DFT results

Task: estimate the HSE06 result for C on O's site next to Ca on Al's site in α-Al2O3 (R-3c) (charge -1, spin 1, about C1 symmetry, nucleus: Al with 5 O at 1.86 to 2.01 Å and 1 C at 1.94 Å, 1.94 Å from the atom with the most spin).
Answer: quadrupole coupling eQVzz/h of ²⁷Al -9.69 MHz, field-gradient asymmetry η 0.16, net spin on the atom (in its Voronoi cell) 0.053 electrons, net s spin on the atom (in its PAW sphere) 0.007 electrons, net p spin on the atom (in its PAW sphere) 0.016 electrons and net d spin on the atom (in its PAW sphere) 0.014 electrons

Q: What does r²SCAN give for Ta substituting for Si at an a-type threading edge dislocation (TED) in SiC (P6_3mc, #186) (4H polytype, Burgers vector 1/3⟨11-20⟩, line along [0001], glide plane (1-100), lowest core structure found, one defect per 10.1 Å of line)?
A: The distance from Ta to its nearest atom (in the bulk, charge +1) is 2.02 Å and the Löwdin charge of Ta (in the bulk, charge +1) is 1.27 e.

Task: estimate the HSE06 result for Zn on Ga's site next to a vacancy of Ga in wurtzite GaN (P63mc) (charge -1, spin 3/2, about C1 symmetry, nucleus: N with 3 Ga at 1.93 Å, 3.54 Å from the atom with the most spin).
Answer: net p spin on the atom (in its PAW sphere) 0.518 electrons

Task: estimate the harmonic transition-state theory on r2SCAN+rVV10//rev-vdW-DF2 result for the reaction NbI5* → NbI4* + I* on Si-terminated NbSi2(10-12) precovered with 9.8 H per nm² (1.53 nm² cell) (remark: the same calculation in rev-vdW-DF2 missed its lab check on clean surfaces' barriers; the surface itself rearranges; the layer rearranges into a higher form than its reference, and a lower one may exist; may be too fast, as any rise to the separated fragments isn't counted).
Answer: log10 of the forward rate constant in s⁻¹ (200 °C) 10.5, log10 of the forward rate constant in s⁻¹ (300 °C) 10.8 and log10 of the forward rate constant in s⁻¹ (400 °C) 11.1